Calculated properties

mTASK run on Al6P2As3Sb (space group Pmm2) (remark: doubtful) finished: mean electron mass = 0.31 m_e
EV93 run on SrZnSeO5 (space group C2/c) finished: mean electron mass = 0.38 m_e
r2SCAN+D3(BJ) run on ordered In0.5Al0.5S0.5Se0.5 (space group Pm) (remark: doubtful) finished: mean electron mass = 0.52 m_e
WC run on CsSn2F5 (space group I4/mmm) finished: mean electron mass = 0.41 m_e
r2SCAN meta-GGA run on Rb2CdF4 (space group I4/mmm) finished: mean electron mass = 0.52 m_e
r2SCAN+rVV10 run on Y3AlGeO8 (space group Cm) finished: mean electron mass = 0.49 m_e
r2SCAN+D3(BJ) run on AcScSO6 (space group P312) finished: mean electron mass = 0.56 m_e
HSE06 hybrid DFT run on ordered Al0.25Ga0.75OF (space group P-6m2) finished: mean electron mass = 0.36 m_e
MVS run on ordered Li3As0.5P0.5 (space group P-3m1), (2,2) superlattice finished: mean electron mass = 0.30 m_e
r2SCAN meta-GGA run on YCd2SbO6 (space group R3) finished: mean electron mass = 0.30 m_e
DFT-LDA run on ordered CdS0.25Se0.5Te0.25 (space group Pmm2) (remark: doubtful: the gap is so narrow that the bands may be inverted) finished: mean electron mass = 0.03 m_e
HSE06 hybrid DFT run on ordered Bi2S0.5Se2.5 (space group C2/m) finished: mean electron mass = 0.17 m_e
r2SCAN meta-GGA run on ordered CdS0.25Te0.75 (space group Pmn21) finished: mean electron mass = 0.11 m_e
DFT (PBEsol) run on NaBaAgSnSe4 (space group I-4) finished: mean electron mass = 0.21 m_e
DFT-LDA run on LiHfPtIn (space group F-43m) finished: mean electron mass = 1.34 m_e
r2SCAN+D4 run on SrInGaSe4 (space group I222) (remark: doubtful) finished: mean electron mass = 0.37 m_e
GLLB-SC run on ordered Mg0.25Hg0.25Zn0.5Se (space group P3m1) finished: mean electron mass = 0.11 m_e
PBEsol+D3(BJ) run on Cd2Al2Se5 (space group P-3m1) finished: mean electron mass = 0.13 m_e
DFT (PBEsol) run on Mg2CdZnTe4 (space group P3m1) finished: mean electron mass = 0.11 m_e
DFT (PBEsol) run on ordered CdS0.6Te0.4 (space group Imm2) (remark: doubtful: the gap is so narrow that the bands may be inverted) finished: mean electron mass = 0.06 m_e
HSE06 hybrid DFT run on ordered Rb0.75K0.25I2 (space group Cm) (remark: doubtful) finished: mean electron mass = 0.28 m_e
r2SCAN meta-GGA run on Cd2YAsO6 (space group R3) finished: mean electron mass = 0.30 m_e
DFT-LDA run on CsAsSTe (space group R3m) finished: mean electron mass = 0.14 m_e
DFT (PBEsol) run on Na2TlInF6 (space group R3) finished: mean electron mass = 0.79 m_e
r2SCAN meta-GGA run on MgLiCuSnSe4 (space group I-4) finished: mean electron mass = 0.17 m_e
DFT (PBEsol) run on Rh4SbAs3Se4 (space group R3) finished: mean electron mass = 0.43 m_e
DFT (PBEsol) run on Tl2ZnF4 (space group I4/mmm) finished: mean electron mass = 0.46 m_e
r2SCAN meta-GGA run on CsSiS3 (space group P-1) finished: mean electron mass = 0.95 m_e
DFT (PBEsol) run on ordered Cs0.25K0.25Rb0.5BrF (space group Amm2) finished: mean electron mass = 1.09 m_e
rSCAN run on LiTiRhPb (space group F-43m) (remark: doubtful) finished: mean electron mass = 7.09 m_e
r2SCAN meta-GGA run on BaZn2O3 (space group Immm) finished: mean electron mass = 0.32 m_e
DFT (PBEsol) run on Cu3TaS2Te2 (space group Cmm2) finished: mean electron mass = 0.93 m_e